Computed values

rhombohedral Sr-Rh-Cu-Zn compound SrRhCuZn (#160) by r²SCAN => per-atom electron population of the occupied Rh(4d) states 8.9, barycentre of the filled part of the Rh 4d band referenced to the Fermi energy -2.03 eV, per-atom electron population of the occupied Cu(3d) states 9.8, barycentre of the filled part of the Cu 3d band referenced to the Fermi energy -3.04 eV, per-atom electron population of the occupied Zn(3d) states 10, barycentre of the filled part of the Zn 3d band referenced to the Fermi energy -7.23 eV
Sr2CaNpN4 (Fmm2) by r²SCAN => per-atom electron population of the occupied Np(6d) states 2.2, VBM-referenced center of mass of the occupied Np 6d partial DOS -2.34 eV, per-atom electron population of the occupied Np(5f) states 3.9, VBM-referenced center of mass of the occupied Np 5f partial DOS -0.90 eV, per-atom electron population of the occupied N(2p) states 4.2, VBM-referenced center of mass of the occupied N 2p partial DOS -1.51 eV
BaRhPuS3 (Cmcm) by r²SCAN => per-atom electron population of the occupied Ba(5p) states 6.0, barycentre of the filled part of the Ba 5p band referenced to the Fermi energy -13.35 eV, per-atom electron population of the occupied Rh(4d) states 8.1, barycentre of the filled part of the Rh 4d band referenced to the Fermi energy -2.39 eV, per-atom electron population of the occupied Pu(6d) states 2.5, per-atom electron population of the occupied Pu(5f) states 5.2
tetragonal calcium silver zinc germanide (Ca2AgZn4Ge3) (#115) by r²SCAN => per-atom electron population of the occupied Ag(4d) states 9.8, barycentre of the filled part of the Ag 4d band referenced to the Fermi energy -5.24 eV, per-atom electron population of the occupied Zn(3d) states 10, barycentre of the filled part of the Zn 3d band referenced to the Fermi energy -7.78 eV, per-atom electron population of the occupied Ge(4s) states 1.7, barycentre of the filled part of the Ge 4s band referenced to the Fermi energy -8.85 eV
monoclinic calcium chromium nitride (Ca5CrN5) (#12) by r²SCAN => per-atom electron population of the occupied Cr(3d) states 4.2, VBM-referenced center of mass of the occupied Cr 3d partial DOS -4.68 eV, per-atom electron population of the occupied N(2p) states 4.5, VBM-referenced center of mass of the occupied N 2p partial DOS -2.96 eV
tetragonal La-Pd-Zn compound La6PdZn (#139) by r²SCAN => per-atom electron population of the occupied La(5d) states 2.3, barycentre of the filled part of the La 5d band referenced to the Fermi energy -1.14 eV, per-atom electron population of the occupied La(4f) states 0.1, barycentre of the filled part of the La 4f band referenced to the Fermi energy -0.89 eV, per-atom electron population of the occupied Pd(4d) states 9.2, barycentre of the filled part of the Pd 4d band referenced to the Fermi energy -3.06 eV
C2H4Li2N2O6S (P21/c) by r2SCAN+rVV10 => per-atom electron population of the occupied C(2p) states 2.0, VBM-referenced center of mass of the occupied C 2p partial DOS -6.14 eV, per-atom electron population of the occupied O(2p) states 4.9, VBM-referenced center of mass of the occupied O 2p partial DOS -3.38 eV, per-atom electron population of the occupied N(2p) states 4.0, VBM-referenced center of mass of the occupied N 2p partial DOS -3.37 eV
triclinic C17H14ClNO5 (#2) by r2SCAN+rVV10 => per-atom electron population of the occupied N(2p) states 3.9, VBM-referenced center of mass of the occupied N 2p partial DOS -5.80 eV, per-atom electron population of the occupied Cl(3p) states 5.1, VBM-referenced center of mass of the occupied Cl 3p partial DOS -3.02 eV
monoclinic CdBiO2Br (#11) by r2SCAN+rVV10 => per-atom electron population of the occupied O(2p) states 5.1, VBM-referenced center of mass of the occupied O 2p partial DOS -2.35 eV, per-atom electron population of the occupied Br(4p) states 5.6, VBM-referenced center of mass of the occupied Br 4p partial DOS -1.82 eV
orthorhombic La-Fe-Ir compound La2FeIr2 (#71) by r²SCAN => per-atom electron population of the occupied La(5d) states 2.2, barycentre of the filled part of the La 5d band referenced to the Fermi energy -2.65 eV, per-atom electron population of the occupied La(4f) states 0.2, barycentre of the filled part of the La 4f band referenced to the Fermi energy -2.13 eV, per-atom electron population of the occupied Fe(3d) states 6.5, barycentre of the filled part of the Fe 3d band referenced to the Fermi energy -3.35 eV
orthorhombic barium copper germanide (Ba2Cu3Ge5) (#72) by r²SCAN => per-atom electron population of the occupied Ge(4p) states 3.2, barycentre of the filled part of the Ge 4p band referenced to the Fermi energy -2.97 eV
tetragonal yttrium rhodium iridium germanide (Y2RhIr3Ge4) (#115) by r²SCAN => per-atom electron population of the occupied Ge(4s) states 1.3, barycentre of the filled part of the Ge 4s band referenced to the Fermi energy -9.62 eV, per-atom electron population of the occupied Ge(4p) states 2.8, barycentre of the filled part of the Ge 4p band referenced to the Fermi energy -4.10 eV
ZrPdIn2 (Cmcm) by r²SCAN => per-atom electron population of the occupied In(5p) states 2.3, barycentre of the filled part of the In 5p band referenced to the Fermi energy -3.32 eV
SrYBi (I4/mmm) by r2SCAN+rVV10 => per-atom electron population of the occupied Y(4d) states 2.1, barycentre of the filled part of the Y 4d band referenced to the Fermi energy -1.60 eV, per-atom electron population of the occupied Bi(6s) states 1.7, barycentre of the filled part of the Bi 6s band referenced to the Fermi energy -11.35 eV, per-atom electron population of the occupied Bi(6p) states 4.4, barycentre of the filled part of the Bi 6p band referenced to the Fermi energy -2.88 eV
monoclinic manganese nickel silicide (MnNiSi2) (#8) by r²SCAN => per-atom electron population of the occupied Mn(3d) states 6.2, barycentre of the filled part of the Mn 3d band referenced to the Fermi energy -2.09 eV, per-atom electron population of the occupied Ni(3d) states 8.9, barycentre of the filled part of the Ni 3d band referenced to the Fermi energy -2.84 eV, per-atom electron population of the occupied Si(3p) states 2.9, barycentre of the filled part of the Si 3p band referenced to the Fermi energy -5.32 eV
trigonal TiCaTeO6 (#163) by r²SCAN => per-atom electron population of the occupied O(2p) states 5.0, VBM-referenced center of mass of the occupied O 2p partial DOS -1.89 eV